Computed values

At the TM level, B8P6SbAs in Amm2 (-3.6% uniaxial strain along [001]) shows an average electron effective mass of 0.29 m0.
At the r2SCAN meta-GGA level, CsAs4N3O6 in P6/mmm shows an average electron effective mass of 0.43 m0.
At the vdW-DF-C09 level, 4H-ZnS in P63mc shows an average electron effective mass of 0.17 m0. When ZnS (hexagonal (C6v)) is measured, the electron mass is 0.28 m_e (single crystal).
At the GGA-PBEsol level, Nb6SrO16 in Amm2 shows an average electron effective mass of 0.55 m0.
According to mBEEF, Pb7S6Se in R-3 (remark: doubtful) has an average electron effective mass of 0.19 m0.
At the PBEsol+D3(BJ) level, InS (indium monosulfide) in Pnnm (uniaxial strain ∥ [001]: +1%) (remark: doubtful) shows an average electron effective mass of 0.45 m0. As measured, unstrained InS (orthorhombic, Pnnm) has an electron mass of 0.4 m_e.
According to GGA-PBEsol, SbInF6 in R-3 ((0001) in-plane biaxial strain of -0.75%) (remark: doubtful) has an average electron effective mass of 0.65 m0.
According to WC, Li2Ba2AsBi in P-6m2 (remark: doubtful) has an average electron effective mass of 0.14 m0.
At the GLLB-SC level, wurtzite aluminum phosphide in P63mc ((0001) in-plane biaxial strain of -0.75%) shows an average electron effective mass of 0.33 m0.
At the r2SCAN+D3(BJ) level, C12H32N2O9 in C2 shows an average electron effective mass of 3.03 m0.
At the r2SCAN+D3(BJ) level, C4Br2F6Te in C2/c (remark: doubtful) shows an average electron effective mass of 3.48 m0.
According to optB88-vdW+U+SOC, Li2UBa2S5 in C2/m has an average electron effective mass of 0.42 m0.
According to GFN1-xTB (tight binding), Ag5FI4 in I4/mmm has an average electron effective mass of 0.59 m0.
At the GLLB-SC level, B3P2As in Pmm2 shows an average electron effective mass of 0.31 m0.
At the GGA-PBEsol level, Zn2Ge2PAs3 in C2 shows an average electron effective mass of 0.04 m0.
At the TASK level, KNbO3 in Amm2 (at 10 GPa) shows an average electron effective mass of 0.46 m0.